DFT results

PBEsol + harmonic transition-state theory on rescaled r2SCAN geometries and vibrations predicts that P migration by the interstitial mechanism in TiC in Fm-3m (at rest P takes a site of C and pushes that atom out) (remark: not checked against measurements; the lowest interstitial has a host atom off its site, which may take a high barrier to reach; in the undisturbed crystal it would dissolve less, bind to vacancies more strongly and perhaps move faster; a lower path may have been missed; most of the impurity would be trapped at vacancies, so a measured diffusivity would be lower; reaching this path from the most stable site may cost more) has a log10 of the diffusivity in m²/s (100 °C) of -57.6, a log10 of the diffusivity in m²/s (400 °C) of -35.2, a log10 of the diffusivity in m²/s (800 °C) of -24.8, an activation energy of diffusion (Arrhenius slope at 400 °C) of 3.72 eV and a log10 of the diffusion prefactor D0 in m²/s (400 °C) of -7.3.
r2SCAN + harmonic transition-state theory gives helium diffusing interstitially in CoAl in Pm-3m (remark: not checked against measurements; run without spin, though r2SCAN would give the crystal moments; the barrier differs much at the rougher settings that chose the path; most of the impurity would be trapped at vacancies, so a measured diffusivity would be lower) a log10 of the diffusivity in m²/s (100 °C) of -10.0, a log10 of the diffusivity in m²/s (400 °C) of -8.2, a log10 of the diffusivity in m²/s (800 °C) of -7.4, an activation energy of diffusion (Arrhenius slope at 400 °C) of 0.30 eV and a log10 of the diffusion prefactor D0 in m²/s (400 °C) of -6.0.
RPBE + harmonic transition-state theory on rescaled r2SCAN geometries and vibrations gives phosphorus diffusing interstitially in Ni2Al3 in P-3m1 (resting configuration: P substituting for Al, displaced Al atom pushed off its site, minimum-diffusivity direction [001]) (remark: not checked against measurements; one saddle of the network is mostly a move of host atoms, with an assumed prefactor; most of the impurity would be trapped at vacancies, so a measured diffusivity would be lower) a log10 of the diffusivity in m²/s (100 °C) of -37.7, a log10 of the diffusivity in m²/s (400 °C) of -23.3, a log10 of the diffusivity in m²/s (800 °C) of -16.7, an activation energy of diffusion (Arrhenius slope at 400 °C) of 2.38 eV and a log10 of the diffusion prefactor D0 in m²/s (400 °C) of -5.4.
PBEsol + harmonic transition-state theory on rescaled RPBE geometries and vibrations gives sulfur diffusing interstitially in Co in Fm-3m (ferromagnetic phase) (remark: not checked against measurements; most of the impurity would be trapped at vacancies, so a measured diffusivity would be lower) a log10 of the diffusivity in m²/s (100 °C) of -24.6, a log10 of the diffusivity in m²/s (400 °C) of -16.1, a log10 of the diffusivity in m²/s (800 °C) of -12.1, an activation energy of diffusion (Arrhenius slope at 400 °C) of 1.41 eV and a log10 of the diffusion prefactor D0 in m²/s (400 °C) of -5.5.
r2SCAN + harmonic transition-state theory gives carbon diffusing interstitially in Ag in Fm-3m (remark: this method missed its lab check on diffusivities) a log10 of the diffusivity in m²/s (100 °C) of -17.0, a log10 of the diffusivity in m²/s (400 °C) of -11.8, a log10 of the diffusivity in m²/s (800 °C) of -9.4, an activation energy of diffusion (Arrhenius slope at 400 °C) of 0.87 eV and a log10 of the diffusion prefactor D0 in m²/s (400 °C) of -5.3.
r2SCAN+rVV10 + harmonic transition-state theory on rescaled r2SCAN geometries and vibrations gives argon diffusing interstitially in Ta2N in P-31m (direction of maximum diffusivity, which lies in the (001) plane) (remark: not checked against measurements; the lowest interstitial has a host atom off its site, which may take a high barrier to reach; in the undisturbed crystal it would dissolve less, bind to vacancies more strongly and perhaps move faster; the small cell strains the saddle, raising its energy; most of the impurity would be trapped at vacancies, so a measured diffusivity would be lower) a log10 of the diffusivity in m²/s (100 °C) of -20.4, a log10 of the diffusivity in m²/s (400 °C) of -14.5, a log10 of the diffusivity in m²/s (800 °C) of -11.8, an activation energy of diffusion (Arrhenius slope at 400 °C) of 0.98 eV and a log10 of the diffusion prefactor D0 in m²/s (400 °C) of -7.2.
RPBE + harmonic transition-state theory on rescaled r2SCAN geometries and vibrations gives iodine diffusing interstitially in Ni3Si in Pm-3m (at the energy minimum I displaces one Si atom and sits on its lattice site) (remark: not checked against measurements; the lowest interstitial has a host atom off its site, which may take a high barrier to reach; the whole cell distorts with the interstitial, so it may depend much on the cell's size; the small cell strains the interstitial, raising its energy; the small cell strains the saddle, raising its energy; one saddle of the network is mostly a move of host atoms, with an assumed prefactor; a lower path may have been missed; most of the impurity would be trapped at vacancies, so a measured diffusivity would be lower; reaching this path from the most stable site may cost more) a log10 of the diffusivity in m²/s (100 °C) of -32.1, a log10 of the diffusivity in m²/s (400 °C) of -21.4, a log10 of the diffusivity in m²/s (800 °C) of -16.4, an activation energy of diffusion (Arrhenius slope at 400 °C) of 1.78 eV and a log10 of the diffusion prefactor D0 in m²/s (400 °C) of -8.1.
PBEsol + harmonic transition-state theory on rescaled r2SCAN geometries and vibrations gives carbon diffusing interstitially in Ta5N6 in P63/mcm (resting configuration: C substituting for N, displaced N atom pushed off its site, minimum-diffusivity direction [001]) (remark: not checked against measurements; the real crystal is probably full of vacancies, unlike this ideal one; most of the impurity would be trapped at vacancies, so a measured diffusivity would be lower) a log10 of the diffusivity in m²/s (100 °C) of -56.0, a log10 of the diffusivity in m²/s (400 °C) of -33.7, a log10 of the diffusivity in m²/s (800 °C) of -23.4, an activation energy of diffusion (Arrhenius slope at 400 °C) of 3.69 eV and a log10 of the diffusion prefactor D0 in m²/s (400 °C) of -6.1.
PBEsol + harmonic transition-state theory on rescaled r2SCAN geometries and vibrations predicts that an additional Cl atom in a-TiSi (average over simulation cells, without tunneling correction) (remark: not checked against measurements; a site's energy may be too low, if the glass itself settled; a most stable site has a host atom moved to another place, and a lower one may have been missed; one hop may have a higher saddle; a saddle's energy may be too low, if the glass itself settled; an unconverged hop may be higher; for H in metallic glasses such barriers are mostly above the measured ones; a learned potential made the glass; may be off by several orders of magnitude) has a log10 of the diffusivity in m²/s (25 °C) of -52.8, a log10 of the diffusivity in m²/s (100 °C) of -43.6 and a log10 of the diffusivity in m²/s (400 °C) of -27.3.
RPBE + harmonic transition-state theory on rescaled r2SCAN geometries and vibrations predicts that boron diffusing interstitially in MoP in P-6m2 (along the [001] axis of maximum diffusivity) (remark: not checked against measurements; most of the impurity would be trapped at vacancies, so a measured diffusivity would be lower) has a log10 of the diffusivity in m²/s (100 °C) of -16.2, a log10 of the diffusivity in m²/s (400 °C) of -11.8, a log10 of the diffusivity in m²/s (800 °C) of -9.7, an activation energy of diffusion (Arrhenius slope at 400 °C) of 0.73 eV and a log10 of the diffusion prefactor D0 in m²/s (400 °C) of -6.3.
r2SCAN + harmonic transition-state theory gives Br migration by the interstitial mechanism in Ru2Al3 in I4/mmm (in the fastest direction, within the (001) plane) (remark: not checked against measurements; the small cell strains the interstitial, raising its energy; the small cell strains the saddle, raising its energy; most of the impurity would be trapped at vacancies, so a measured diffusivity would be lower; reaching this path from the most stable site may cost more) a log10 of the diffusivity in m²/s (100 °C) of -35.5, a log10 of the diffusivity in m²/s (400 °C) of -22.4, a log10 of the diffusivity in m²/s (800 °C) of -16.3, an activation energy of diffusion (Arrhenius slope at 400 °C) of 2.18 eV and a log10 of the diffusion prefactor D0 in m²/s (400 °C) of -6.1.
RPBE + harmonic transition-state theory on rescaled r2SCAN geometries and vibrations predicts that chlorine diffusing interstitially in NbN in P-6m2 (ground state Cl_N with the N atom pushed out, slow direction lying in (001)) (remark: not checked against measurements; the small cell strains the interstitial, raising its energy; the small cell strains the saddle, raising its energy; a lower path may have been missed; most of the impurity would be trapped at vacancies, so a measured diffusivity would be lower; reaching this path from the most stable site may cost more) has a log10 of the diffusivity in m²/s (100 °C) of -59.3, a log10 of the diffusivity in m²/s (400 °C) of -35.8, a log10 of the diffusivity in m²/s (800 °C) of -25.0, an activation energy of diffusion (Arrhenius slope at 400 °C) of 3.90 eV and a log10 of the diffusion prefactor D0 in m²/s (400 °C) of -6.6.
r2SCAN+rVV10 + harmonic transition-state theory on rescaled r2SCAN geometries and vibrations gives iodine diffusing interstitially in TiSi in Pnma (resting configuration: I substituting for Si, displaced Si atom pushed off its site, minimum-diffusivity direction [010]) (remark: not checked against measurements; the lowest interstitial has a host atom off its site, which may take a high barrier to reach; in the undisturbed crystal it would dissolve less, bind to vacancies much more strongly and perhaps move faster; the small cell strains the interstitial, raising its energy; the small cell strains the saddle, raising its energy; one saddle of the network is mostly a move of host atoms, with an assumed prefactor; most of the impurity would be trapped at vacancies, so a measured diffusivity would be lower) a log10 of the diffusivity in m²/s (100 °C) of -42.5, a log10 of the diffusivity in m²/s (400 °C) of -26.6, a log10 of the diffusivity in m²/s (800 °C) of -19.4, an activation energy of diffusion (Arrhenius slope at 400 °C) of 2.62 eV and a log10 of the diffusion prefactor D0 in m²/s (400 °C) of -7.0.
PBEsol + harmonic transition-state theory on rescaled r2SCAN geometries and vibrations predicts that phosphorus diffusing interstitially in Ti2AlC in P63/mmc ([001] direction, where diffusivity is lowest) (remark: not checked against measurements; most of the impurity would be trapped at vacancies, so a measured diffusivity would be lower) has a log10 of the diffusivity in m²/s (100 °C) of -77.5, a log10 of the diffusivity in m²/s (400 °C) of -45.6, a log10 of the diffusivity in m²/s (800 °C) of -30.8, an activation energy of diffusion (Arrhenius slope at 400 °C) of 5.31 eV and a log10 of the diffusion prefactor D0 in m²/s (400 °C) of -5.8.
PBEsol + harmonic transition-state theory on rescaled r2SCAN geometries and vibrations predicts that chlorine diffusing interstitially in W2C in P-31m ([001] direction, where diffusivity is lowest) (remark: not checked against measurements; the barrier for three-dimensional diffusion is at rougher settings; most of the impurity would be trapped at vacancies, so a measured diffusivity would be lower; reaching this path from the most stable site may cost more) has a log10 of the diffusivity in m²/s (100 °C) of -37.4, a log10 of the diffusivity in m²/s (400 °C) of -23.1, a log10 of the diffusivity in m²/s (800 °C) of -16.6, an activation energy of diffusion (Arrhenius slope at 400 °C) of 2.36 eV and a log10 of the diffusion prefactor D0 in m²/s (400 °C) of -5.4.
RPBE + harmonic transition-state theory on rescaled r2SCAN geometries and vibrations gives oxygen diffusing interstitially in NbB2 in P6/mmm (direction of maximum diffusivity, which lies in the (001) plane) (remark: not checked against measurements; the real crystal is probably full of vacancies, unlike this ideal one; most of the impurity would be trapped at vacancies, so a measured diffusivity would be lower) a log10 of the diffusivity in m²/s (100 °C) of -18.7, a log10 of the diffusivity in m²/s (400 °C) of -13.4, a log10 of the diffusivity in m²/s (800 °C) of -11.0, an activation energy of diffusion (Arrhenius slope at 400 °C) of 0.88 eV and a log10 of the diffusion prefactor D0 in m²/s (400 °C) of -6.9.
RPBE + harmonic transition-state theory on rescaled r2SCAN geometries and vibrations gives an additional F atom in a-Ta4N (average over simulation cells, without tunneling correction) (remark: not checked against measurements; a most stable site has a host atom moved to another place, and a lower one may have been missed; for H in metallic glasses such barriers are mostly above the measured ones; a learned potential made the glass; may be off by several orders of magnitude) a log10 of the diffusivity in m²/s (25 °C) of -42.0, a log10 of the diffusivity in m²/s (100 °C) of -34.9 and a log10 of the diffusivity in m²/s (400 °C) of -22.5.
r2SCAN+rVV10 + harmonic transition-state theory on rescaled r2SCAN geometries and vibrations gives sulfur diffusing interstitially in TaN in P-6m2 (resting configuration: S substituting for N, displaced N atom pushed off its site, minimum-diffusivity direction [001]) (remark: not checked against measurements; the small cell strains the interstitial, raising its energy; the small cell strains the saddle, raising its energy; a lower path may have been missed; most of the impurity would be trapped at vacancies, so a measured diffusivity would be lower) a log10 of the diffusivity in m²/s (100 °C) of -90.9, a log10 of the diffusivity in m²/s (400 °C) of -53.5, a log10 of the diffusivity in m²/s (800 °C) of -36.2, an activation energy of diffusion (Arrhenius slope at 400 °C) of 6.21 eV and a log10 of the diffusion prefactor D0 in m²/s (400 °C) of -7.0.
PBEsol + harmonic transition-state theory on rescaled r2SCAN geometries and vibrations gives hydrogen diffusing interstitially in Ti5Si3 in P63/mcm (excluding tunneling effects, slowest principal axis of D, parallel to the (001) plane) (remark: not checked against measurements) a log10 of the diffusivity in m²/s (100 °C) of -25.2, a log10 of the diffusivity in m²/s (400 °C) of -16.4, a log10 of the diffusivity in m²/s (800 °C) of -12.4, an activation energy of diffusion (Arrhenius slope at 400 °C) of 1.44 eV and a log10 of the diffusion prefactor D0 in m²/s (400 °C) of -5.6.
RPBE + harmonic transition-state theory on rescaled r2SCAN geometries and vibrations predicts that helium diffusing interstitially in NiAl in Pm-3m (remark: not checked against measurements; rough, as the barrier is comparable to kT; most of the impurity would be trapped at vacancies, so a measured diffusivity would be lower) has a log10 of the diffusivity in m²/s (100 °C) of -7.4, a log10 of the diffusivity in m²/s (400 °C) of -7.1, a log10 of the diffusivity in m²/s (800 °C) of -7.0, an activation energy of diffusion (Arrhenius slope at 400 °C) of 0.04 eV and a log10 of the diffusion prefactor D0 in m²/s (400 °C) of -6.8.
r2SCAN + harmonic transition-state theory predicts that S migration by the interstitial mechanism in Al in Fm-3m (remark: not checked against measurements; the barrier differs much at the rougher settings that chose the path; most of the impurity would be trapped at vacancies, so a measured diffusivity would be lower) has a log10 of the diffusivity in m²/s (100 °C) of -12.3, a log10 of the diffusivity in m²/s (400 °C) of -9.6, a log10 of the diffusivity in m²/s (800 °C) of -8.4, an activation energy of diffusion (Arrhenius slope at 400 °C) of 0.44 eV and a log10 of the diffusion prefactor D0 in m²/s (400 °C) of -6.3.
r2SCAN + harmonic transition-state theory predicts that nitrogen diffusing interstitially in Ta2AlC in P63/mmc (direction of maximum diffusivity, which lies in the (001) plane) (remark: not checked against measurements; one saddle of the network is mostly a move of host atoms, with an assumed prefactor) has a log10 of the diffusivity in m²/s (100 °C) of -43.3, a log10 of the diffusivity in m²/s (400 °C) of -26.6, a log10 of the diffusivity in m²/s (800 °C) of -18.8, an activation energy of diffusion (Arrhenius slope at 400 °C) of 2.77 eV and a log10 of the diffusion prefactor D0 in m²/s (400 °C) of -5.8.
r2SCAN + harmonic transition-state theory gives P migration by the interstitial mechanism in Pt in Fm-3m (remark: not checked against measurements; run without spin, though r2SCAN would give the crystal moments; the small cell strains the saddle, raising its energy; most of the impurity would be trapped at vacancies, so a measured diffusivity would be lower) a log10 of the diffusivity in m²/s (100 °C) of -21.3, a log10 of the diffusivity in m²/s (400 °C) of -14.5, a log10 of the diffusivity in m²/s (800 °C) of -11.4, an activation energy of diffusion (Arrhenius slope at 400 °C) of 1.12 eV and a log10 of the diffusion prefactor D0 in m²/s (400 °C) of -6.2.